DFT results

When the gas-phase protolysis Cu(iPr-amd) + HN(CH3)2 → Cu(N(CH3)2) + HiPr-amd (HiPr-amd: N,N'-diisopropylacetamidine, iPr-amd: N,N'-diisopropylacetamidinate) is calculated with ωB97X-D3(BJ), the Cu-N distance (new bond in the first product) is 1.83 Å, the Cu-N Mayer bond order (new bond in the first product) is 0.94, the Hirshfeld charge on the Cu in the first product is 0.36 e, the H-N distance (new bond in the second product) is 1.01 Å and the H-N Mayer bond order (new bond in the second product) is 0.98.